Simulation summary

Q: What does rev-vdW-DF2 give for the transition state for diffusion of N into the ferromagnetic Co(0001) surface (2.1 N atoms/nm², between its most stable site on the surface and that up to 2.15 Å deep)?
A: The N vib. freq. (fixed host, lower of 2 modes ⊥ to path) is 729 cm-1 and the higher frequency of the two N modes orthogonal to the reaction coordinate in a rigid host is 731 cm-1.

Task: estimate the rev-vdW-DF2 result for an adatom of nitrogen on the RuAl(100) surface terminated by aluminum atoms (1.4 × 10¹⁴ N atoms/cm², lowest-energy position).
Answer: lowest of the three vibrational frequencies of N (host atoms fixed) 352 cm-1, middle of the three vibrational frequencies of N (host atoms fixed) 353 cm-1 and largest of the three nitrogen vibration frequencies in the rigid-lattice approximation 418 cm-1

Task: estimate the rev-vdW-DF2 result for the transition state for diffusion of N into the Si-terminated ZrSi2(021) surface (axes c < a < b, 1.6 N atoms/nm², between its most stable site up to 2.58 Å deep and that 2.58 to 5.16 Å deep).
Answer: N vib. freq. (fixed host, lower of 2 modes ⊥ to path) 428 cm-1 and higher frequency of the two N modes orthogonal to the reaction coordinate in a rigid host 684 cm-1

Q: What does rev-vdW-DF2 give for subsurface interstitial N under the Ni/Si-terminated NiSi(111) surface (axes b < a < c, 1.3 N atoms/nm², most stable site 2.15 to 4.3 Å deep)?
A: The lowest of the three vibrational frequencies of N (host atoms fixed) is 416 cm-1, the middle of the three vibrational frequencies of N (host atoms fixed) is 512 cm-1 and the largest of the three nitrogen vibration frequencies in the rigid-lattice approximation is 684 cm-1.

Task: estimate the rev-vdW-DF2 result for surface-bound atomic nitrogen on aluminum (111) (2.0 × 10¹⁴ N atoms/cm², lowest-energy position).
Answer: lowest of the three vibrational frequencies of N (host atoms fixed) 320 cm-1, middle of the three vibrational frequencies of N (host atoms fixed) 600 cm-1 and largest of the three nitrogen vibration frequencies in the rigid-lattice approximation 608 cm-1

Q: What does rev-vdW-DF2 give for interstitial N in the subsurface of Al-terminated θ-CuAl₂(001) (N coverage 5.5 atoms/nm² (4 per cell), most weakly bound atom at its most stable site 2.15–4.3 Å below the surface, the rest staying adsorbed)?
A: The lowest of the three vibrational frequencies of N (host atoms fixed) is 513 cm-1, the middle of the three vibrational frequencies of N (host atoms fixed) is 519 cm-1 and the largest of the three nitrogen vibration frequencies in the rigid-lattice approximation is 542 cm-1.

Task: estimate the r²SCAN result for an extra N atom in amorphous Ta2N (in one cell, at the highest saddle of the easiest endless path, with nearby atoms Ta 2.00, Ta 2.03, Ta 2.18, Ta 2.22, Ta 2.54 Å away) (remark: a learned potential made the glass; no mode is imaginary here, as the unstable one also moves the host).
Answer: lowest of the three N vibrational frequencies with host atoms fixed 93 cm-1, N vibrational frequency (host atoms fixed, middle of three modes) 504 cm-1 and highest of the three local vibrational mode (LVM) frequencies of N in the frozen host 753 cm-1

Task: estimate the rev-vdW-DF2 result for the transition state for diffusion of N into the Ir(111) surface (the most weakly bound atom of an adsorbed layer of 5.2 N atoms/nm² (3 per cell), with the others left on the surface, between its most stable site up to 2.15 Å deep and that 2.15 to 4.3 Å deep).
Answer: N vib. freq. (fixed host, lower of 2 modes ⊥ to path) 781 cm-1 and higher frequency of the two N modes orthogonal to the reaction coordinate in a rigid host 840 cm-1

Q: What does r²SCAN give for an added nitrogen atom in amorphous TaN (one structural model, bottleneck (highest saddle) of the easiest percolating pathway, distances to Ta: 1.95, 2.06, 2.09 Å) (remark: a learned potential made the glass; no mode is imaginary here, as the unstable one also moves the host)?
A: The lowest of the three N vibrational frequencies with host atoms fixed is 227 cm-1, the N vibrational frequency (host atoms fixed, middle of three modes) is 557 cm-1 and the highest of the three local vibrational mode (LVM) frequencies of N in the frozen host is 661 cm-1.

Task: estimate the rev-vdW-DF2 result for the transition state for diffusion of N into the Si-terminated tetragonal WSi2(112) surface (θ_N = 1.2 atoms/nm², between the lowest energy minima in the depth ranges 0–2.15 Å and 2.15–4.3 Å).
Answer: N vib. freq. (fixed host, lower of 2 modes ⊥ to path) 597 cm-1 and higher frequency of the two N modes orthogonal to the reaction coordinate in a rigid host 671 cm-1

Q: What does rev-vdW-DF2 give for an adatom of nitrogen on the IrSi(011) surface terminated by silicon atoms (axes b < a < c, 1.3 N atoms/nm², most stable site)?
A: The lowest of the three vibrational frequencies of N (host atoms fixed) is 450 cm-1, the middle of the three vibrational frequencies of N (host atoms fixed) is 461 cm-1 and the largest of the three nitrogen vibration frequencies in the rigid-lattice approximation is 597 cm-1.

Q: What does rev-vdW-DF2 give for subsurface nitrogen occupying an interstitial position in Si-terminated NiSi₂(111) (2.0 N/nm², most stable site at a depth of 2.58–5.16 Å) (remark: a whole plane shifted sideways, so it may depend on the slab's size)?
A: The lowest of the three vibrational frequencies of N (host atoms fixed) is 134 cm-1, the middle of the three vibrational frequencies of N (host atoms fixed) is 738 cm-1 and the largest of the three nitrogen vibration frequencies in the rigid-lattice approximation is 873 cm-1.

Q: What does rev-vdW-DF2 give for the saddle-point configuration for an inward N hop at the Ru(101̄0) surface (θ_N = 1.4 atoms/nm², between the lowest energy minima in the depth ranges 0–2.15 Å and 2.15–4.3 Å)?
A: The N vib. freq. (fixed host, lower of 2 modes ⊥ to path) is 704 cm-1 and the higher frequency of the two N modes orthogonal to the reaction coordinate in a rigid host is 814 cm-1.

Q: What does rev-vdW-DF2 give for N at a subsurface interstitial site of Rh(111) (N coverage 5.3 atoms/nm² (3 per cell), most weakly bound atom at its most stable site 2.15–4.3 Å below the surface, the rest staying adsorbed)?
A: The lowest of the three vibrational frequencies of N (host atoms fixed) is 475 cm-1, the middle of the three vibrational frequencies of N (host atoms fixed) is 475 cm-1 and the largest of the three nitrogen vibration frequencies in the rigid-lattice approximation is 499 cm-1.

Task: estimate the r²SCAN result for an added nitrogen atom in amorphous Ta₃₆Si₁₄N₅₀ (in one cell, at the highest saddle of the easiest endless path, with nearby atoms Si 1.66, Ta 2.03, Ta 2.05 Å away) (remark: a learned potential made the glass; no mode is imaginary here, as the unstable one also moves the host).
Answer: lowest of the three N vibrational frequencies with host atoms fixed 189 cm-1, N vibrational frequency (host atoms fixed, middle of three modes) 500 cm-1 and highest of the three local vibrational mode (LVM) frequencies of N in the frozen host 963 cm-1

Task: estimate the rev-vdW-DF2 result for atomic N on the Si-terminated C54-TiSi2(111) surface (axes a < b < c, the most weakly bound atom of an adsorbed layer of 4.4 N atoms/nm² (3 per cell), with the others left on the surface, most stable site) (remark: the clean surface is partly reconstructed).
Answer: lowest of the three vibrational frequencies of N (host atoms fixed) 311 cm-1, middle of the three vibrational frequencies of N (host atoms fixed) 383 cm-1 and largest of the three nitrogen vibration frequencies in the rigid-lattice approximation 797 cm-1

Q: What does rev-vdW-DF2 give for interstitial N in the subsurface of Si-terminated tetragonal MoSi₂(112) (N coverage 4.8 atoms/nm² (4 per cell), most weakly bound atom at its most stable subsurface site within 2.15 Å of the surface, the rest staying adsorbed)?
A: The lowest of the three vibrational frequencies of N (host atoms fixed) is 421 cm-1, the middle of the three vibrational frequencies of N (host atoms fixed) is 450 cm-1 and the largest of the three nitrogen vibration frequencies in the rigid-lattice approximation is 837 cm-1.

Task: estimate the r²SCAN result for an extra N atom in amorphous Ru50Ta50 (in one cell, at the highest saddle of the easiest endless path, with nearby atoms Ta 1.97, Ta 2.00, Ta 2.04, Ru 2.19 Å away) (remark: a learned potential made the glass; no mode is imaginary here, as the unstable one also moves the host).
Answer: lowest of the three N vibrational frequencies with host atoms fixed 41 cm-1, N vibrational frequency (host atoms fixed, middle of three modes) 498 cm-1 and highest of the three local vibrational mode (LVM) frequencies of N in the frozen host 735 cm-1

Q: What does rev-vdW-DF2 give for subsurface interstitial N under the Ta(110) surface (1.6 N atoms/nm², most stable site 2.15 to 4.3 Å deep)?
A: The lowest of the three vibrational frequencies of N (host atoms fixed) is 476 cm-1, the middle of the three vibrational frequencies of N (host atoms fixed) is 490 cm-1 and the largest of the three nitrogen vibration frequencies in the rigid-lattice approximation is 758 cm-1.